r2SCAN meta-GGA run on Pd5CuSb [P4/mmm] finished: density of states at the Fermi energy including spin-orbit interaction = 0.52 per eV per atom
r2SCAN meta-GGA run on Sr2AuZn3 [Fmmm] finished: density of states at the Fermi energy including spin-orbit interaction = 0.59 per eV per atom
r2SCAN meta-GGA run on Zr2AuGa3 [Cm] finished: density of states at the Fermi energy including spin-orbit interaction = 0.39 per eV per atom
r2SCAN meta-GGA run on Pd2TaIn [P4/mmm] finished: density of states at the Fermi energy including spin-orbit interaction = 0.64 per eV per atom
r2SCAN meta-GGA run on Rh2PtGa2 [P-3m1] finished: density of states at the Fermi energy including spin-orbit interaction = 0.42 per eV per atom
r²SCAN+rVV10 run on tantalum(IV) telluride (TaTe2) [P6_3/mmc] finished: density of states at the Fermi energy including spin-orbit interaction = 0.57 per eV per atom
r2SCAN meta-GGA run on Pd3Au4Zn4 [Immm] finished: density of states at the Fermi energy including spin-orbit interaction = 0.27 per eV per atom
r²SCAN+rVV10 run on BaIrSb [P2_13] finished: density of states at the Fermi energy including spin-orbit interaction = 0.23 per eV per atom
r2SCAN meta-GGA run on Sr2Au3Zn5 [P-4m2] finished: density of states at the Fermi energy including spin-orbit interaction = 0.41 per eV per atom
r2SCAN meta-GGA run on Ti4AuGaC2 [P-6m2] finished: density of states at the Fermi energy including spin-orbit interaction = 0.68 per eV per atom
r2SCAN meta-GGA run on Ta2Mo [I4/mmm] finished: density of states at the Fermi energy including spin-orbit interaction = 0.90 per eV per atom
r2SCAN meta-GGA run on BaAu3In [Cmcm] finished: density of states at the Fermi energy including spin-orbit interaction = 0.36 per eV per atom
r2SCAN meta-GGA run on VPd12Sn3 [P4/mmm] finished: density of states at the Fermi energy including spin-orbit interaction = 0.26 per eV per atom
r2SCAN meta-GGA run on AgRhNpO6 [P-31c] finished: density of states at the Fermi energy including spin-orbit interaction = 0.41 per eV per atom
r2SCAN meta-GGA run on La3Ir2Zn9 [Immm] finished: density of states at the Fermi energy including spin-orbit interaction = 0.56 per eV per atom, binding energy per atom relative to free atoms (SOC included) = 3.10 eV/atom
r2SCAN meta-GGA run on Cu8TeS4 [Cm] finished: density of states at the Fermi energy including spin-orbit interaction = 0.41 per eV per atom
r2SCAN meta-GGA run on BaPd2InSb [P4/nmm] finished: density of states at the Fermi energy including spin-orbit interaction = 0.73 per eV per atom
r2SCAN meta-GGA run on HfV2Ru5B2 [P4/mbm] finished: density of states at the Fermi energy including spin-orbit interaction = 0.26 per eV per atom, binding energy per atom relative to free atoms (SOC included) = 6.20 eV/atom
r²SCAN+rVV10 run on Ga2BiSb [P-4m2] finished: density of states at the Fermi energy including spin-orbit interaction = 0.03 per eV per atom
r2SCAN meta-GGA run on Na3PaZr2Se6 [P-1] finished: density of states at the Fermi energy including spin-orbit interaction = 0.27 per eV per atom
r2SCAN meta-GGA run on Sr4Ca3Sn3N2 [Cmmm] finished: density of states at the Fermi energy including spin-orbit interaction = 0.07 per eV per atom
r2SCAN meta-GGA run on Zr4Sn [Imma] finished: density of states at the Fermi energy including spin-orbit interaction = 0.88 per eV per atom
r2SCAN meta-GGA run on Sc6IrZn5 [Cmmm] finished: density of states at the Fermi energy including spin-orbit interaction = 0.56 per eV per atom, binding energy per atom relative to free atoms (SOC included) = 3.70 eV/atom
r2SCAN meta-GGA run on Pd14PtCu [Amm2] finished: density of states at the Fermi energy including spin-orbit interaction = 1.26 per eV per atom
r2SCAN meta-GGA run on SrAu4In [F-43m] finished: density of states at the Fermi energy including spin-orbit interaction = 0.52 per eV per atom
r2SCAN meta-GGA run on Zr4InSbN2 [P-6m2] finished: density of states at the Fermi energy including spin-orbit interaction = 0.52 per eV per atom
r2SCAN meta-GGA run on Zr3NiIr2Zn3 [P-62m] finished: density of states at the Fermi energy including spin-orbit interaction = 0.59 per eV per atom, binding energy per atom relative to free atoms (SOC included) = 4.93 eV/atom
r2SCAN meta-GGA run on RhPt7B3 [Cm] finished: density of states at the Fermi energy including spin-orbit interaction = 0.47 per eV per atom, binding energy per atom relative to free atoms (SOC included) = 5.66 eV/atom
r²SCAN+rVV10 run on Y4BiTe3 [I4/mmm] finished: density of states at the Fermi energy including spin-orbit interaction = 0.51 per eV per atom
r2SCAN meta-GGA run on ScTa4Ru5 [P4/mmm] finished: density of states at the Fermi energy including spin-orbit interaction = 0.75 per eV per atom, binding energy per atom relative to free atoms (SOC included) = 6.94 eV/atom
r2SCAN meta-GGA run on Mg2Pd4SnSb [R-3m] finished: density of states at the Fermi energy including spin-orbit interaction = 0.34 per eV per atom
r2SCAN meta-GGA run on TiTa2B6 [P6/mmm] finished: density of states at the Fermi energy including spin-orbit interaction = 0.24 per eV per atom, binding energy per atom relative to free atoms (SOC included) = 7.17 eV/atom